Calculated properties

ScMnFeCoC in #47 | HSE12 | net magnetization 1.44 Bohr magnetons per atom
AgNi2GaF8(100) surface in #65, film thickness 10.0 Å | HISS | net magnetization 0.33 Bohr magnetons per atom
Fe5Co6Al, slab model of the (001) surface, ~12 Å slab cut parallel to {110} of the cubic parent structure, with Cu occupying the outermost Co sites | DFT-PBEsol | net magnetization 1.61 Bohr magnetons per atom
Mn2FeSn(110) surface in #216, film thickness 8.4 Å | DFT (LDA) | net magnetization 2.43 Bohr magnetons per atom